## rhombohedral BaTiO3 in R3m, Mo on Ba's site
r²SCAN results
remark: this charge state isn't settled
net atomic charge of Mo from Bader analysis, defect charge state +4: 2.76 e
net atomic charge of Mo from Bader analysis, defect charge state +3: 2.43 e
net atomic charge of Mo from Bader analysis, defect charge state +2: 2.16 e
net atomic charge of Mo from Bader analysis, defect charge state +1: 1.87 e
net atomic charge of Mo from Bader analysis, defect charge state -2: 1.36 e

## Si-Si scission by F⁻(aq) (Si model cluster: Si(SiH3)(OH)2-SiH3), explicit solvation by 4 further H2O, 1 mol dm⁻³ etchant, by an associative mechanism
DLPNO-CCSD(T)/CBS//B3LYP-D4 plus ωB97M-V/SMD solvation results
remark: this method missed its lab check; in ωB97M-V/SMD it lies below a neighboring minimum, so is no barrier from that side
Gibbs free energy of TS3 (H transfer) relative to the separated reactants at 25 °C: 26.2 kJ/mol

## Ag interstitial in carbon-doped oxide (SiCOH) with CH3:Si = 2:3, charge state q = +2, electron chemical potential at midgap, average over the cells' most stable sites
r²SCAN results
remark: not checked against measurements; the glass is a bond-switching model
solution energy with respect to elemental bulk Ag: 6.14 eV
solution energy with a gas-phase Ag atom as reference: 3.27 eV

## hydroxylated monoclinic HfO2(-111), with 2.3 terminal OH and 2.3 bridging OH per nm², band of the O-H stretch of hydrogen-bonded OH bonded to two Hf (the lower in wavenumber of 2 such; one mode per cell) at the reacting site after the step O-H* + MoF6 → O-MoF5* + HF, 1.3 nm² cell
r²SCAN+rVV10 results
remark: other bonds also changed, which the equation doesn't show; the product may have lower forms
mean bond distance of the stretching bonds: 0.994 Å
Cartesian spring constant between the bonded atoms along the internuclear axis: 35.5 eV/Å²
hydrogen-to-oxygen distance in the hydrogen bond: 1.78 Å

## single-layer WSe2 nanosheet, one impact of a neutral 25 eV Ar atom, normal incidence, impact line 0.51 Å from a top Se atom and 1.48 Å from a W atom 1.7 Å below the top, slab at 0 K
r²SCAN molecular dynamics results
remark: not checked against measurements; one trajectory, not a mean
final count N_broken of broken slab bonds: 0.00

## α-cristobalite SiO2(101) with a single-silanol density of 4.9 nm⁻², reaction B-O-H* + Sn(NMe2)4 → B-O-Sn(NMe2)3* + HNMe2 (next cycle's ligand exchange; following O-H* + BCl3 → O-BCl2* + HCl and then O-BCl2* + H2O → O-BCl(OH)* + HCl and then O-BCl(OH)* + H2O → O-B(OH)2* + HCl; the grafted B is bonded to one O of the surface), periodic cell with a 1.63 nm² cross section
RPBE//r²SCAN+rVV10 results
remark: not checked against measurements
E_ads before reaction (negative = bound): 0.07 eV
final-state energy with the by-product desorbed, referenced to the isolated reactants: -0.10 eV
E(separated products) − E(separated reactants) at the best site found: -0.55 eV
reaction energy from isolated reactants to adsorbed products (before desorption): -0.48 eV
volatile by-product desorption energy: 0.38 eV

## 2×1-reconstructed (001) face of Si0.25Ge0.75 otherwise covered with hydrogen, band of the rock of SiH3 bonded to Si (mixed with the motion of the slab's own bonds; 4 modes per cell) at the reacting site after the step Si2H6(g) → SiH3* + SiH3* (at the two atoms of one dimer (bare Si and bare Si)), lateral cell size 2.5 nm²
r²SCAN+rVV10 results
remark: not checked against measurements; the product may have lower forms
per-cell infrared absorption intensity for light polarized normal to the surface: 0.8 km/mol

## monoclinic zirconium dioxide, C at the O position (CO), 4-fold Zr-coordinated O site, mean distance 2.21 Å, total magnetic moment 1 μB for q = +1 and 0 μB for q = 0, metastable configuration for q = +1
HISS + one-dimensional multiphonon theory with HSE06 coupling results
remark: one charge is never the lowest (negative U); other routes probably dominate; depends on where the coupling is taken; such values missed their lab check badly, and real capture can be far faster
σ_n (direct multiphonon, 300 K, q = +1): 1.8e-17 cm²

## reaction Rh(EtCp)(cod)* → Rh(EtCp)* + cod* on Rh(211) precovered with 7.9 NH per nm², 1.78 nm² cell, cod: 1,5-cyclooctadiene
r²SCAN+rVV10//rev-vdW-DF2 results
remark: the same calculation in rev-vdW-DF2 missed its lab check on clean surfaces' barriers; the energy of spin polarization is rev-vdW-DF2's; the clean surface was searched harder than the layer; DFT didn't follow the whole path; the slab's lower magnetic state isn't used; it binds differently on the clean surface; the clean surface's value is doubtful
ΔΔE_TS (covered − clean, each vs. gas phase): 4.01 eV

## amorphous InGaZnO4, In atom (bonded to 6 O; 3.92 Å from the defect) at an O vacancy (charge +2; the missing O was bonded to 2 Ga and 1 Zn; nearest metals Zn at 2.1 Å, Ga at 2.4 Å, Zn at 2.9 Å, Ga at 2.9 Å and In at 3.1 Å)
LAK on r²SCAN geometries results
remark: such values missed their lab check, which had only other elements; a learned potential made the glass
¹¹⁵In quadrupolar coupling constant C_Q: 168 MHz

## [Ag(C2H7NO)2]⁺ dissolved in water, distorted T-shaped, singlet, ligand bound by 1 alcohol OH and 2 amine N, protonated at alcohol O and coordinated alcohol O; ligand, in any protonation state: ethanolamine
ωB97M-V/SMD//B3LYP-D4 with no outer waters results
Ag-N(amine) bond order (Wiberg): 0.28

## bare W(110) slab, surface W atom (bonded to H and 10 W; level with the adsorbate-free surface's top heavy atom) beside intact adsorbed ZrCp(NMe2)3, surface coverage 0.88 nm⁻²
PBEsol ΔSCF on r²SCAN+rVV10 geometries results
remark: its lab check passed, but had no case like this; partly dissociated, with a bond stretched by over 18%
BE(W 4f7/2) relative to the Fermi edge with single-line experimental calibration: 31.16 eV
tungsten 4f7/2 core-electron binding energy shift (ΔCEBE) from the same level in the substrate: -0.23 eV

## cubic TaC (tantalum carbide) in Fm-3m, No. 225, Fe at the C position (FeC)
r²SCAN results
partial charge on iron from Bader analysis: -1.34 e
μ(Fe): 0 Bohr magnetons
relaxation volume: 7.8 Å3
shortest Fe-Ta interatomic distance: 2.32 Å

## adlayer of iPr-amd on Al/Cu-terminated θ-CuAl2(101), 1.88 nm² cell, iPr-amd: N,N'-diisopropylacetamidinate
rev-vdW-DF2 results
remark: not checked against measurements
integral formation energy per adsorbate at 0.5 nm⁻² coverage, vs. CH4(g), NH3(g) and H2(g): 5.11 eV
integral formation energy per adsorbate at 1.1 nm⁻² coverage, vs. CH4(g), NH3(g) and H2(g): 5.15 eV
integral formation energy per adsorbate at 1.6 nm⁻² coverage, vs. CH4(g), NH3(g) and H2(g): 5.29 eV

## hexagonal germania, complex formed by Y at the Ge position and an O vacancy (YGe–VO), charge state +1
r²SCAN results
Ge Bader charge (one atom, 5.1 Å from the defect center): 2.49 e
Ge Bader charge (one atom, 5.3 Å from the defect center): 2.49 e
O Bader charge (one atom, 6.6 Å from the defect center): -1.23 e

## the reaction HCOOH* → CHOH* + O* on Mo(110) precovered with 3.6 PF3 per nm², 1.12 nm² cell
harmonic transition-state theory on r²SCAN+rVV10//rev-vdW-DF2 results
remark: the same calculation in rev-vdW-DF2 missed its lab check on clean surfaces' barriers; any barrier to entering the layer is left out
log10 γ (reaction probability per gas-phase collision with the surface, no blocking by the layer, 300 °C): 0.0